{"formula": "AlSb", "sg": "F-43m", "case": "C on Al's site, charge +1, no free-carrier scattering, 1e20 defects/cm³", "xc": "HSE06 (partly with r2SCAN force constants) + T-matrix and Boltzmann transport", "remark": "the same calculation in r2SCAN missed its lab check on dopants that give free carriers; the defect's scattering is probably a little low", "κph at T = 200 K [W/m-K]": 46.3, "κph at T = 400 K [W/m-K]": 25.6, "κph at T = 600 K [W/m-K]": 17.9}
{"formula": "gaseous GaBr3", "case": "name: gallium tribromide", "xc": "ωB97M-V//ωB97X-D3(BJ)", "Br 4p character of the orbital vacated on vertical ionization [%]": 99, "r_rms (ionized orbital, vertical ionization) [Å]": 2.1}
{"formula": "cubic gallium phosphide", "case": "O substituting for P (O_P), charge 0, spin 1/2, about C3v symmetry, nucleus: P with 4 Ga at 2.35 to 2.39 Å, 4.42 Å from the atom with the most spin, mean of 6 alike", "xc": "PBEsol on HSE06 geometries", "remark": "the isotropic part lacks core polarization; in a test radical the isotropic part was over 25% off the all-electron value", "isotropic component of the phosphorus-31 hyperfine tensor [MHz]": 4.74, "anisotropic part of the ³¹P hyperfine tensor, (A∥ − a_iso)/2 [MHz]": 2.58}
{"formula": "SiOCH model surface of methylated a-SiO2 (2.8 Si-CH3/nm², 1.4 OH/nm²)", "case": "reaction O-H* + Ru(dmpd)2 → O-Ru(dmpd)* + Hdmpd (Ru(dmpd)2 = bis(2,4-dimethylpentadienyl)ruthenium) at a full inhibitor layer of acetic acid (bound by AcOH + OH* → C2H3O2* + H2O; 0.7 per nm²), 1.45 nm² cell", "xc": "optB88-vdW//r2SCAN+rVV10", "remark": "not checked against measurements; a higher saddle may lie on the way; from a constrained structure, not a true saddle; one patch of a glass that a learned potential made; the slab may have a lower form; the true top may be higher", "transition-state level, with the zero of energy at the separated reactants [eV]": 1.73, "Ea from the adsorbed state [eV]": 2.57, "shift of the transition-state energy by the inhibitor, inhibited less uninhibited surface, each at its best site [eV]": 1.56}